First-principles data

According to rev-vdW-DF2, the (100) surface of Sc3In2N5 (space group C2/m) (14.0 Å film) has a computed smallest valence-to-conduction band gap at the same k-point of 0.165 eV.
At the PBE+D3 level, ordered GaSe0.25S0.75 (space group Cm) shows a computed smallest valence-to-conduction band gap at the same k-point of 1.387 eV.
At the GGA-PBEsol level, a (100) slab of NaZnAs (space group P4/nmm) (film 6.2 angstroms in thickness) (remark: doubtful: the gap is so narrow that the bands may be crossed or inverted) shows a computed smallest valence-to-conduction band gap at the same k-point of 0.144 eV.
At the HSE level, a (110) film of ZnSe (about 12 Å thick) shows a computed smallest valence-to-conduction band gap at the same k-point of 2.691 eV.